Simulation summary

initially clean Al(110) with 13.3 F atoms added per nm², recoil ejection of AlF from the surface, outward-normal kick to the whole AlF group incl. shared ligands, 1 Al-Al, 5 Al-F and 1 F-Al bonds to the surface, Al 2.37 Å below the highest atom, 0.90 nm² cell, 0 K, single trajectory at 12.36 eV recoil by r2SCAN molecular dynamics → peak restoring force on the AlF group 6.95 eV/Å, Δz of AlF at F_max 0.71 Å, off-normal angle of the AlF trajectory as it gets clear of the surface 23 °, lateral center-of-mass kinetic energy of AlF upon detachment from the surface 0.13 eV, rotational and vibrational kinetic energy of AlF on leaving the surface 0.07 eV, Ek(slab) when the AlF gets clear of the surface 2.75 eV